Computed values

Task: estimate the PET-OMat-S (machine-learned potential) result for AlGaNP (Pmm2).
Answer: Debye temperature (elastic) 552.3 K

Q: What does r²SCAN give for GaH12In3 (R-3m)?
A: The Debye temperature (elastic) is 383.0 K.

Task: estimate the GGA-PBE result for AlLu2O6Sc (P-6m2).
Answer: Debye temperature (elastic) 478.6 K

Task: estimate the GGA-PBEsol result for LaAlInN3 (P3m1).
Answer: Debye temperature (elastic) 357.0 K

Task: estimate the SevenNet-l3i5 (machine-learned potential) result for ReMoO6 (P4/nmm).
Answer: Debye temperature (elastic) 493.8 K

Task: estimate the GGA-PBE result for O2PbSr (P4/mmm).
Answer: Debye temperature (elastic) 321.1 K

Q: What does GGA-PBEsol give for hcp In (P6_3/mmc)?
A: The Debye temperature (elastic) is 85.32 K.
Measurements on In (tetragonal, I4/mmm) find a Debye temperature of 109 K (approximate).

Task: estimate the SevenNet-0 (machine-learned potential) result for Al5As6In (Pmm2).
Answer: Debye temperature (elastic) 312.3 K